Simulation summary

- RuCp2 adsorbed on amorphous HfO2 with 6.7 F per nm², molecular adsorption, coverage 0.84 nm⁻²: r²SCAN+rVV10 (remark: one small patch, and a learned potential made the glass; the surface is metastable, as it has a lower form) minimum Ru-Hf distance between adsorbate Ru and surface Hf 3.57 Å, largest change in Ru–C bond distance upon adsorption 0.033 Å
- InP (001) (2x4 mixed-dimer reconstruction, otherwise clean), reaction H2(g) + CH3* → H* + CH4(g) (exchange with a surface group; the molecule's H atom bonds to the surface group's C atom, and the rest of the molecule stays on the surface) at a surface In atom, neighbouring P site occupied by H, cell area 2.77 nm²: transition-state theory on HSE06-D3(BJ)//r²SCAN+rVV10 (remark: not checked against measurements) log10(rate/s⁻¹) per free site from the gas at 1 Torr, 400 °C -9.1, log10(rate/s⁻¹) per free site from the gas at 1 Torr, 550 °C -6.7, log10(rate/s⁻¹) per free site from the gas at 1 Torr, 700 °C -5.0
- gas-phase reaction LaCp2Et → LaCp2 + Et: a collision-limit estimate on PBE0-D3(BJ) (remark: not checked against measurements) upper limit of log10 k∞ (k∞ in s⁻¹) at 200 °C -8.9, upper limit of log10 k∞ (k∞ in s⁻¹) at 300 °C -4.3, upper limit of log10 k∞ (k∞ in s⁻¹) at 400 °C -1.0
- elementary step TaF* + H* → Ta* + HF* on Al$_{3}$Ta(110) with Al termination: r²SCAN+rVV10//rev-vdW-DF2 (remark: this method puts whole depositions too far uphill) ΔE$_{r}$ (each adsorbed species calculated separately) 2.26 eV
- 4H-SiC (P63mc) at a substitutional N doping level of 7.6×10²⁰/cm³ (1.56% of Si lattice sites), periodic neutral impurity centers of C$_{1h}$ symmetry, pseudo-cubic site with a first shell of 4 C, pristine r2SCAN lattice vectors, non-SOC calculation: r2SCAN (remark: not checked against measurements; another form is close in energy, and other methods may prefer it) doping-induced energy shift of the lowest VBM sublevel, minority spin -0.227 eV, spectral weight of the lowest-lying minority-spin level derived from the valence-band edge 19 %, doping-induced shift of the second-lowest level of the split valence band edge (minority spin) 0.004 eV, spectral weight of the second-lowest-energy component of the split valence band maximum in the minority-spin channel 49 %, shift on doping of the third-lowest level into which the valence band edge splits (minority spin) 0.475 eV, spectral weight of the third-lowest level into which the valence band edge splits (minority spin) 22 %
- the aqueous reaction HF + H16GeSi9 (SMILES [SiH2]1[SiH]2[SiH2][SiH]3[SiH2][SiH]1[SiH2][GeH]([SiH2]2)[SiH2]3) → H17FGeSi9 (SMILES [F][GeH]1[SiH2][SiH]2[SiH2][SiH]([SiH3])[SiH2][SiH]([SiH2]2)[SiH2]1), undissociated molecules at 1 mol/L in pure water, no explicit solvent: ωB97M-V/C-PCM//B3LYP-D4 (remark: checked against only a few measurements) Gibbs free energy of reaction at 25 °C 12.0 kJ mol⁻¹
- nitrided SiO2 on Si(001), Si atom (bonded to 1 H at 1.50 Å, 1 N at 1.75 Å and 2 Si at 2.33 to 2.35 Å; bonded to the added H; 1.3 Å into the Si from the interface) at a regular Si-Si bond with added 2 H (charge 0; 1.3 Å into the Si from the interface) in a stack: HSE06 (remark: one small model of the interface) IAO partial charge on Si in the ground state 0.55 e
- the gas-phase dissociation CHFI⁻ → CFI + H⁻: ωB97M-V//ωB97X-D3(BJ) (remark: not checked against measurements) energy of dissociation at 0 K 4.15 eV